| compound | case | functional | remark | result |
|---|---|---|---|---|
| Si(110), with one F on each top Si atom | etch step (*Si)SiF3 + *Si-F → *Si-*Si + SiF4(g) (SiF4 leaving, with a neighbour's F; once the site has reacted with 2 F2), 1.25 nm² cell | r2SCAN+rVV10 | the saddle covers only a later part of the step | zero-point correction to the activation barrier -0.02 eV |
| Si$_{0.5}$Ge$_{0.5}$(100)-(2×1):Cl (one Cl per dimer atom) | etch step (*Ge)(*Si)GeCl2 + HCl(g) → (*Si)GeCl3 + *GeH (HCl breaking the Ge-Ge back bond; once the site has reacted with 1 HCl), at the Ge that starts bonded to Cl at 2.17, Cl at 2.18, Si at 2.41 and Ge at 2.45 Å, whose 2.45 Å bond breaks, 1.22 nm² cell | r2SCAN+rVV10 | includes the strain of a crowded layer; one random arrangement of the alloy | zero-point correction to the activation barrier (from the adsorbed state) -0.08 eV; zero-point correction to the transition-state energy (relative to the separated reactants) -0.05 eV; zero-point correction to the adsorption energy before reaction 0.03 eV; zero-point correction to the reaction energy (from the separated reactants to the product) 0.06 eV |
| α-quartz SiO$_2$(0001) with a geminal silanol density of 9.7 × 10^14 OH/cm² | etch step (*O)2SiF2 + HF(g) → (*O)SiF3 + *OH (HF breaking the Si-O back bond), 1.44 nm² slab cell | r2SCAN+rVV10 | - | zero-point correction to the activation barrier (from the adsorbed state) -0.06 eV; zero-point correction to the transition-state energy (relative to the separated reactants) 0.02 eV; zero-point correction to the adsorption energy before reaction 0.08 eV; zero-point correction to the reaction energy (from the separated reactants to the product) 0.10 eV |